DFT results

Within r²SCAN+rVV10, polar orthorhombic (space group No. 29) ZrO₂ co-substituted with La (3.12% of cation sites) and Gd (3.12% of cation sites) plus compensating O-site vacancies (1.56% of O sites) (mechanically free, single SQS configuration Zr₃₀LaGdO₆₃, uniform polarization flip, spacer layers turn polar and polar layers turn into spacers) (remark: not checked against measurements) is found to have a polarisation switching barrier of 38.6 meV per formula unit, an energy difference between the reversed and initial states at fixed dopant positions of 18.4 meV per formula unit and a spontaneous polarization P_s (half the switched charge along c) of 47.4 μC cm⁻².

A Ga atom (bonded to 4 O; 3.67 Å from the defect) at interstitial H (charge -1; as H on metal; nearest metals Zn at 1.7 Å, In at 1.9 Å, Zn at 2.7 Å, In at 2.9 Å and Ga at 3.3 Å) in InGaZnO₄ in the amorphous state was studied in r²SCAN (remark: not checked against measurements; a learned potential made the glass; usually not the lowest form at this charge; includes a lasting rearrangement of the glass; without the cell's charged background, about 0.2 eV higher per unit of positive charge; with the core hole its sign may differ), where its initial-state Ga 1s binding energy relative to the average for gallium in the defect-free film equals -0.25 eV and its Ga 1s binding energy shift in the initial-state approximation, relative to the same atom without the defect equals -0.49 eV.

Within transition-state theory on r²SCAN+rVV10, the etch step (*Si)(*SiF)2SiF + HF(g) → (*Si)(*SiF)SiF2 + *SiHF (HF breaking the Si-Si chain bond) on Si(110) with a monolayer of F (one on each outermost Si atom) (A_cell = 1.25 nm²) (remark: this method missed its lab check on barriers) is found to have a base-10 logarithm of the reaction rate in s⁻¹ per unoccupied site, starting from the gaseous reactant at 1 Torr and 25 °C of -23.2, a base-10 logarithm of the reaction rate in s⁻¹ per unoccupied site, starting from the gaseous reactant at 1 Torr and 250 °C of -12.0, a base-10 logarithm of the reaction rate in s⁻¹ per unoccupied site, starting from the gaseous reactant at 1 Torr and 600 °C of -5.9, a base-10 logarithm of the first-order rate constant in s⁻¹ for reaction of the adsorbed reactant at 25 °C of -18.7, a base-10 logarithm of the first-order rate constant in s⁻¹ for reaction of the adsorbed reactant at 250 °C of -5.8 and a base-10 logarithm of the first-order rate constant in s⁻¹ for reaction of the adsorbed reactant at 600 °C of 1.1.

Within rev-vdW-DF2, HNEtMe adsorbed on bare RuAl(110) (associative (non-dissociative) adsorption at 1.00 nm⁻²) (remark: the same calculation in r2SCAN+rVV10 missed its lab check) is found to have an adsorption energy, negative when adsorption is favourable of -1.34 eV.